di-sec-butylamine adsorbed on α-cristobalite SiO2(101) with 4.9 single silanols per nm², coverage 0.61 per nm², intact by r2SCAN+rVV10 => deformation energy of the surface 0.44 eV, adsorbate contribution to the deformation energy 0.06 eV, interaction energy between the deformed adsorbate and the deformed surface -1.63 eV, dispersion component of the adsorption energy from the nonlocal correlation functional -0.43 eV